Fe4CoPtNi4 [Pm], +1.5% biaxial strain in the (001) plane / EAM (force field) / cell volume per atom 11.6 Å^3/atom
CuBiNH [R3m, rhombohedral] / rev-vdW-DF2 / cell volume per atom 13.8 Å^3/atom